First-principles data

r2SCAN+rVV10//rev-vdW-DF2 predicts that CH₃CH₂I on acac-precovered Ru(0001) (2.5 acac/nm²) (1.59 nm² cell, acac: acetylacetonate) (remark: the same calculation in rev-vdW-DF2 missed its lab check on clean surfaces; the clean surface's cell may differ in width) has a ΔΔE_ads vs. clean surface (positive = weaker binding) of -0.06 eV.